First-principles data

Crystal  System  Functional  Remark  O 1s BE (vs. E_F, calibrated to one measured line) [eV]
Ru(0001)/a-SiO2/Ru(0001) MIM structure with 1.1 added oxygen atoms per nm²  O atom (bonded to 1 Si at 1.58 Å and 1 Ru at 2.00 Å with an angle of 119°; 2.0 Å into the amorphous SiO2 from the electrode's outer plane) in a stack  r²SCAN ΔSCF  atoms' shifts narrowly missed their lab check; one small model of the interface; the oxide's binding energies are probably too high  530.11